- IrRh2NiAl4 (R-3m), (10-10) surface, 4.8 Å film: HISS theoretical band gap 0.00 eV
- Sc4TiIr5 (P4/mmm), (101) surface, 12.2 Å film: HSE06 theoretical band gap 0.00 eV
- Ba4Sr4Ca5 (I4/m), (100) surface, 22.2 Å film: r2SCAN+D3(BJ) theoretical band gap 0.00 eV
- Ag<sub>2</sub>Sc<sub>2</sub>C (10-11) surface (R-3m), 11.2 Å film: MVS theoretical band gap 0.00 eV
- SnPdSe<sub>4</sub> (C2/m): HSE06+D3 theoretical band gap 0.43 eV
- AlInSr<sub>3</sub>Si<sub>2</sub> (Imm2): r2SCAN+SOC theoretical band gap 0.00 eV
- Al<sub>6</sub>Co<sub>5</sub>Ir (010) surface (Cmmm), 12.1 Å film: HSE06 theoretical band gap 0.00 eV
- Sn<sub>3</sub>Se<sub>2</sub>S<sub>4</sub> (P-1): HSE06@PBE theoretical band gap 1.81 eV
- NaAlP2Se6 (C2), sheet, 3 layers: LDA theoretical band gap 1.90 eV
- Ga<sub>5</sub>YLa<sub>4</sub> (101) surface (P4/mmm), 3.6 Å film: HSE06 theoretical band gap 0.00 eV
- Sn<sub>2</sub>PdMg<sub>2</sub> (001) surface (I4<sub>1</sub>/amd), 9.8 Å film: HSE06 theoretical band gap 0.00 eV
- LiC<sub>2</sub>HO<sub>2</sub> (010) surface (P-1), 4.7 Å film: HSE06@PBE theoretical band gap 4.45 eV